First-principles data

With r2SCAN, we obtain for AlPtNb (Cmcm) a density of 11.11 g/cm³, an energy above competing phases of 2 meV/atom and a states at Fermi level of 0.34 per eV per atom.

With r2SCAN, we obtain for SnCaTe2 (R-3m) a density of 5.22 g/cm³ and a cohesive energy of 3.52 eV/atom.

With r2SCAN, we obtain for CuIr2Mn (P4/nmm) a density of 15.82 g/cm³, an energy above competing phases of 75 meV/atom, a cohesive energy of 5.50 eV/atom and a states at Fermi level of 0.65 per eV per atom.

With r2SCAN, we obtain for Mo3VHfScC6 (P-6c2) a density of 8.31 g/cm³, an energy above competing phases of 26 meV/atom, a cohesive energy of 6.94 eV/atom and a states at Fermi level of 0.12 per eV per atom.

Calculations on Zn2Pd4CsAs2 (P4/mmm) with r2SCAN+rVV10 yield a density of 7.88 g/cm³, an energy above competing phases of 61 meV/atom, a cohesive energy of 3.63 eV/atom and a states at Fermi level of 0.40 per eV per atom.

With r2SCAN, we obtain for MoCaB4 (Pbam) a density of 4.68 g/cm³, an energy above competing phases of 71 meV/atom, a cohesive energy of 5.81 eV/atom and a states at Fermi level of 0.10 per eV per atom.

Calculations on Ag15CuPt8 (Cm) with r2SCAN+rVV10 yield a density of 14.00 g/cm³, an energy above competing phases of 70 meV/atom, a cohesive energy of 4.19 eV/atom and a states at Fermi level of 0.29 per eV per atom.

Calculations on MnSc14HfO24 (P-1) with r2SCAN yield a density of 4.33 g/cm³, an energy above competing phases of 11 meV/atom and a cohesive energy of 7.10 eV/atom.